DFT results

[HSE] Mo₄W₂NbTa (P2/m, monoclinic) (remark: doubtful): alloy formation enthalpy from the P2/m parent compounds TaNb₃Mo₄ and TaW₃Mo₄ = -13.55 meV atom⁻¹